Simulation summary

Calculations on Ga3In3NP4As (space group #1) ((010) biaxial strain, ε = +0.75%) with PBEsol yield a volume of 21 Å³/atom.
Calculations on Mo5Nb2 (space group #12) ((001) biaxial strain, ε = -1.5%) with HSE06 yield a volume of 16 Å³/atom.
Calculations on BaP2O4H4 (space group #68) (+1% [001] uniaxial strain, lateral dimensions fixed) with r2SCAN+D3(BJ) yield a calculated smallest direct gap of 5.703 eV.
With HSE06, we obtain for Mo5NbTa2 (space group #139) a volume of 16 Å³/atom.